DFT results

Compound, Symmetry, Case, measured, Theory, Computed electronic band gap [eV]
PdNiGe, "P4/nmm, tetragonal", "(001) surface plane, 18.6 Å film", -, DFT-PBE, 0.0
wurtzite CdS, -, "(11-20) surface plane, 8.3 Å film", "bulk CdS (wurtzite, P63mc): band gap = 2.41 eV (direct)", HSE06@PBE, 2.8